- orthorhombic Ge3SiO8 [Cmmm]: DFT (r2SCAN) volumetric mass density 5.788 g cm⁻³, average nearest-neighbor distance ⟨d_NN⟩ 1.828 Å, a 6.149 Å, b 6.169 Å, lattice parameter c 5.656 Å, average of the 6 shortest interatomic distances from the Ge site 1.884 Å
- orthorhombic CuSn4 [Ccce]: DFT (r2SCAN) volumetric mass density 7.460 g cm⁻³, average nearest-neighbor distance ⟨d_NN⟩ 2.775 Å, a 6.319 Å, b 12.01 Å, lattice parameter c 6.317 Å, average of the 8 shortest interatomic distances from the Cu site 2.779 Å
- cubic IrPdCuGa [F-43m], biaxially strained by +1% in the (001) plane: DFT (r2SCAN) volumetric mass density 13.24 g cm⁻³, average nearest-neighbor distance ⟨d_NN⟩ 2.601 Å, distance from copper to the closest atom in its first coordination shell 2.601 Å, largest Cu–ligand distance in the first coordination shell 2.601 Å, strain component in the direction normal to (001) -1.343 %
- tetragonal Ag2InO4 [I4_1/a]: DFT (r2SCAN) volumetric mass density 7.808 g cm⁻³, average nearest-neighbor distance ⟨d_NN⟩ 2.085 Å, a 5.777 Å, lattice parameter c 10.06 Å, average of the 4 shortest interatomic distances from the Ag site 2.069 Å
- monoclinic LaPdGa [C2/m]: DFT (r2SCAN) volumetric mass density 7.897 g cm⁻³, average nearest-neighbor distance ⟨d_NN⟩ 2.710 Å, a 10.13 Å, b 4.559 Å, lattice parameter c 7.424 Å, conventional unit cell angle β 129.4 deg
- tetragonal LaLuCu2O2Te2 [P4mm]: DFT (PBEsol) volumetric mass density 8.146 g cm⁻³, average nearest-neighbor distance ⟨d_NN⟩ 2.438 Å, a 4.006 Å, lattice parameter c 9.248 Å, average of the 4 shortest interatomic distances from the Lu site 2.222 Å
- Y4OS3 [Cmmm]: DFT (r2SCAN) volumetric mass density 5.018 g cm⁻³, average nearest-neighbor distance ⟨d_NN⟩ 2.595 Å, a 7.632 Å, b 10.74 Å, lattice parameter c 3.778 Å, average of the 6 shortest interatomic distances from the O site 2.518 Å
- cubic W3V [Fm-3m]: DFT (r2SCAN) volumetric mass density 16.43 g cm⁻³, average nearest-neighbor distance ⟨d_NN⟩ 2.704 Å, a 6.244 Å, average of the 8 shortest interatomic distances from the V site 2.704 Å
- cubic TaNiCo4 [F-43m]: DFT (r2SCAN) volumetric mass density 11.05 g cm⁻³, average nearest-neighbor distance ⟨d_NN⟩ 2.462 Å, a 6.587 Å, average of the 16 shortest interatomic distances from the Ta site 2.761 Å
- tetragonal GaN [P4_2/mnm]: DFT (r2SCAN) volumetric mass density 5.813 g cm⁻³, average nearest-neighbor distance ⟨d_NN⟩ 1.920 Å, a 5.477 Å, lattice parameter c 3.189 Å, minimum distance from Ga to any other atom 1.920 Å; vs observed: GaN (hexagonal, P63mc): density = 6.1 g/cm³ (293 K)
- tetragonal AlAs [P4_2/mnm]: DFT (r2SCAN) volumetric mass density 3.533 g cm⁻³, average nearest-neighbor distance ⟨d_NN⟩ 2.441 Å, a 6.893 Å, lattice parameter c 4.032 Å, average of the 4 shortest interatomic distances from the As site 2.458 Å; vs observed: AlAs (phase not stated): density = 3760 kg/m³ (4 K)
- tetragonal Sn4Pb2SiC [I-4]: DFT (r2SCAN) volumetric mass density 6.774 g cm⁻³, average nearest-neighbor distance ⟨d_NN⟩ 2.455 Å, a 6.197 Å, lattice parameter c 11.86 Å, mean interatomic distance between silicon and its 4 nearest neighbouring atoms 2.626 Å, mean interatomic distance between carbon and its 4 nearest neighbouring atoms 2.237 Å
- triclinic Cs2Sb2STe3 [P1]: DFT (r2SCAN) volumetric mass density 4.242 g cm⁻³, average nearest-neighbor distance ⟨d_NN⟩ 2.874 Å, a 6.824 Å, b 7.441 Å, lattice parameter c 7.632 Å, mean interatomic distance between cesium and its 2 nearest neighbouring atoms 3.571 Å
- Ca4GeP [P4/mmm]: DFT (r2SCAN) volumetric mass density 2.570 g cm⁻³, average nearest-neighbor distance ⟨d_NN⟩ 3.018 Å, a 4.945 Å, lattice parameter c 6.973 Å, average of the 10 shortest interatomic distances from the Ca site 3.306 Å
- tetragonal CuZnHgBSe4 [I-4]: DFT (r2SCAN) volumetric mass density 6.507 g cm⁻³, average nearest-neighbor distance ⟨d_NN⟩ 2.244 Å, a 5.668 Å, lattice parameter c 10.43 Å, avg. 1NN shell distance (Se site) 2.081 Å
- tetragonal HfNb3N4 [I4/mmm]: DFT (r2SCAN) volumetric mass density 9.728 g cm⁻³, average nearest-neighbor distance ⟨d_NN⟩ 2.217 Å, a 4.439 Å, lattice parameter c 8.892 Å, average of the 6 shortest interatomic distances from the Nb site 2.222 Å